First-principles data

With LAK on r2SCAN geometries, we obtain for a Ga atom (bonded to 4 O; 2.79 Å from the defect) at an O vacancy holding one H (charge -1; as H on metal; the missing O was bonded to 2 In and 1 Zn; nearest metals In at 1.6 Å, In at 1.8 Å, Zn at 2.2 Å, Zn at 2.6 Å and In at 3.4 Å) in InGaZnO₄ (amorphous, low density, 5.24 g/cm³) (remark: such values missed their lab check; a learned potential made the glass; metals trap two of the electrons, and in HSE06 such forms are almost never as stable as charge +1) a ⁷¹Ga C_Q of 20.6 MHz.

With LAK on r2SCAN geometries, we obtain for a Ga atom (neighbours O at 1.89, 1.95, 1.96 and 2.00 Å; H at 1.69 Å; nearest metal In at 2.96 Å; 1.69 Å from the defect) at an O vacancy holding two H (charge 0; as two H on metals; the missing O was bonded to 2 In, 1 Ga and 1 Zn; nearest metals Zn at 1.9 Å, In at 2.2 Å, Ga at 2.3 Å, In at 2.6 Å and Zn at 3.1 Å) in amorphous In-Ga-Zn oxide (In:Ga:Zn = 2:1:2) (remark: such values missed their lab check; a learned potential made the glass; includes a lasting rearrangement of the glass) a ⁷¹Ga C_Q of 21.1 MHz and an electric field gradient asymmetry parameter of 0.12.

Calculations on a Ga atom (bonded to 4 O; 3.81 Å from the defect) at interstitial H (charge -1; as a hydroxyl; nearest metals Ga at 2.6 Å, Zn at 2.7 Å, Ga at 3.1 Å, Ga at 3.2 Å and Ga at 3.3 Å) in amorphous Ga-Zn-O with Ga:Zn = 5:1 with LAK on r2SCAN geometries (remark: such values missed their lab check; a learned potential made the glass; metals trap two of the electrons, and in HSE06 such forms are almost never as stable as charge +1; includes a lasting rearrangement of the glass) yield a ⁷¹Ga C_Q of 14.4 MHz.

Calculations on a Ga atom (bonded to 4 O; 2.51 Å from the defect) at interstitial H (charge -1; as a hydroxyl; nearest metals Ga at 2.5 Å, Zn at 2.5 Å, Ga at 2.6 Å, In at 3.0 Å and Zn at 3.4 Å) in amorphous mixed oxide of indium, gallium and zinc in the atomic proportions 1:3:2 with LAK on r2SCAN geometries (remark: such values missed their lab check; a learned potential made the glass; metals trap two of the electrons, and in HSE06 such forms are almost never as stable as charge +1) yield a ⁷¹Ga C_Q of 25.2 MHz.

Calculations on a Ga atom (neighbours O at 1.84, 1.86, 1.87, 1.88 and 2.14 Å; nearest metal Zn at 3.05 Å; 2.36 Å from the defect) at interstitial H (charge +1; as a hydroxyl; nearest metals Ga at 2.4 Å, In at 2.4 Å, Zn at 2.5 Å, Ga at 2.6 Å and Ga at 2.9 Å) in amorphous mixed oxide of indium, gallium and zinc in the atomic proportions 2:3:1 with r2SCAN meta-GGA (remark: such values missed their lab check; a learned potential made the glass) yield a ⁷¹Ga C_Q of -8.1 MHz and an electric field gradient asymmetry parameter of 0.58.

With HSE06 on r2SCAN geometries, we obtain for a Ga atom (bonded to 4 O; 3.29 Å from the defect) at interstitial H (charge -1; as H on metal; nearest metals Zn at 1.7 Å, Ga at 1.9 Å, Ga at 2.5 Å, Ga at 2.8 Å and Zn at 3.1 Å) in amorphous mixed oxide of indium, gallium and zinc in the atomic proportions 1:2:1 (remark: such values missed their lab check; a learned potential made the glass; usually not the lowest form at this charge; includes a lasting rearrangement of the glass) a ⁷¹Ga C_Q of -12.1 MHz.

With HSE06 on r2SCAN geometries, we obtain for a Ga atom (bonded to 6 O at 1.92 to 2.07 Å) in amorphous In-Ga-Zn oxide (In:Ga:Zn = 1:4:1) (defect-free, quenched sample 1) (remark: such values missed their lab check; a learned potential made the glass) a ⁷¹Ga C_Q of -9.9 MHz.

With HSE06 on r2SCAN geometries, we obtain for a Ga atom (bonded to 4 O; 3.96 Å from the defect) at an O vacancy (charge 0; the missing O was bonded to 3 Ga; nearest metals Ga at 1.3 Å, Ga at 1.7 Å, Ga at 2.4 Å, Ga at 3.3 Å and Ga at 3.7 Å) in Ga₂O₃ in the amorphous phase (remark: such values missed their lab check; a learned potential made the glass) a ⁷¹Ga C_Q of 23.5 MHz.

With HSE06 on r2SCAN geometries, we obtain for a Ga atom (bonded to 4 O at 1.81 to 1.96 Å) in amorphous mixed oxide of indium, gallium and zinc in the atomic proportions 1:1:4 (defect-free, quenched sample 4) (remark: such values missed their lab check; a learned potential made the glass) a ⁷¹Ga C_Q of -25.2 MHz.

Calculations on a Ga atom (bonded to 4 O; 3.95 Å from the defect) at an O vacancy (charge 0; the missing O was bonded to 3 In and 1 Ga; nearest metals In at 1.7 Å, In at 2.0 Å, Ga at 2.2 Å, In at 2.7 Å and Ga at 3.3 Å) in amorphous In-Ga-O with In:Ga = 2:1 with r2SCAN meta-GGA (remark: such values missed their lab check; a learned potential made the glass; includes a lasting rearrangement of the glass) yield a ⁷¹Ga C_Q of -14.1 MHz and an electric field gradient asymmetry parameter of 0.80.

With LAK on r2SCAN geometries, we obtain for a Ga atom (bonded to 4 O at 1.81 to 1.90 Å) in amorphous In-Ga-Zn oxide (In:Ga:Zn = 5:1:6) (defect-free, quenched sample 1) (remark: such values missed their lab check; a learned potential made the glass) a ⁷¹Ga C_Q of 19.9 MHz.

Calculations on a Ga atom (bonded to 4 O; 4.00 Å from the defect) at an O vacancy holding two H (charge 0; as two H on metals; the missing O was bonded to 3 In and 1 Zn; nearest metals In at 2.1 Å, Zn at 2.3 Å, In at 2.5 Å, In at 2.6 Å and Zn at 3.4 Å) in amorphous In-Ga-Zn oxide (In:Ga:Zn = 1:1:2) with r2SCAN meta-GGA (remark: such values missed their lab check; a learned potential made the glass; includes a lasting rearrangement of the glass) yield a ⁷¹Ga C_Q of 15.2 MHz and an electric field gradient asymmetry parameter of 0.11.

Calculations on a Ga atom (bonded to 4 O; 2.43 Å from the defect) at an O vacancy holding one H (charge +1; as H on metal; the missing O was bonded to 1 In and 2 Ga; nearest metals In at 1.9 Å, Ga at 2.4 Å, Ga at 2.7 Å, Zn at 3.2 Å and Zn at 3.3 Å) in amorphous mixed oxide of indium, gallium and zinc in the atomic proportions 2:1:1 with r2SCAN meta-GGA (remark: such values missed their lab check; a learned potential made the glass) yield a ⁷¹Ga C_Q of 30.5 MHz and an electric field gradient asymmetry parameter of 0.84.

With HSE06 on r2SCAN geometries, we obtain for a Ga atom (bonded to 4 O; 3.99 Å from the defect) at interstitial H (charge -1; as H on metal; nearest metals In at 1.8 Å, Ga at 2.7 Å, In at 2.9 Å, Ga at 3.3 Å and Ga at 3.7 Å) in amorphous mixed oxide of indium, gallium and zinc in the atomic proportions 2:2:1 (remark: such values missed their lab check; a learned potential made the glass; usually not the lowest form at this charge; includes a lasting rearrangement of the glass) a ⁷¹Ga C_Q of 16.7 MHz.

Calculations on a Ga atom (bonded to 4 O; 2.08 Å from the defect) at an O vacancy (charge +2; the missing O was bonded to 1 In and 2 Ga; nearest metals Ga at 2.0 Å, Ga at 2.1 Å, In at 2.2 Å, Ga at 3.2 Å and In at 3.2 Å) in amorphous In-Ga oxide (In:Ga = 3:1) with LAK on r2SCAN geometries (remark: such values missed their lab check; a learned potential made the glass) yield a ⁷¹Ga C_Q of -16.4 MHz.

With LAK on r2SCAN geometries, we obtain for a Ga atom (bonded to 4 O; 2.80 Å from the defect) at interstitial H (charge -1; as a hydroxyl; nearest metals In at 2.4 Å, In at 2.5 Å, Ga at 2.8 Å, In at 2.9 Å and In at 3.0 Å) in amorphous In-Ga-O with In:Ga = 1:1 (remark: such values missed their lab check; a learned potential made the glass; it may ionize in a larger cell; metals trap two of the electrons, and in HSE06 such forms are almost never as stable as charge +1; includes a lasting rearrangement of the glass) a ⁷¹Ga C_Q of -12.4 MHz.

Calculations on a Ga atom (bonded to 4 O; 3.31 Å from the defect) at an O vacancy holding one H (charge -1; as H on metal; the missing O was bonded to 3 Ga; nearest metals Ga at 1.9 Å, Ga at 1.9 Å, Ga at 2.3 Å, Zn at 3.2 Å and Ga at 3.3 Å) in amorphous Ga-Zn oxide (Ga:Zn = 2:1) with LAK on r2SCAN geometries (remark: such values missed their lab check; a learned potential made the glass; metals trap two of the electrons, and in HSE06 such forms are almost never as stable as charge +1) yield a ⁷¹Ga C_Q of -13.1 MHz.

Calculations on a Ga atom (bonded to 4 O at 1.83 to 1.92 Å) in amorphous In-Ga-Zn oxide (In:Ga:Zn = 4:2:3) (defect-free, quenched sample 6) with r2SCAN with semicore states (remark: such values missed their lab check; a learned potential made the glass) yield a ⁷¹Ga C_Q of 22.1 MHz.

With HSE06 on r2SCAN geometries, we obtain for a Ga atom (bonded to 4 O; 3.69 Å from the defect) at interstitial H (charge +1; as a hydroxyl; nearest metals Zn at 2.5 Å, Zn at 2.5 Å, In at 2.7 Å, Zn at 2.7 Å and In at 3.0 Å) in amorphous mixed oxide of indium, gallium and zinc in the atomic proportions 2:1:3 (remark: such values missed their lab check; a learned potential made the glass) a ⁷¹Ga C_Q of -13.7 MHz.